Task: estimate the DFT-r2SCAN result for LaAuRuO4 (P2_1/m).
Answer: density 8.07 g/cm³, energy above competing phases 257 meV/atom, cohesive energy 5.27 eV/atom and states at Fermi level 0.17 per eV per atom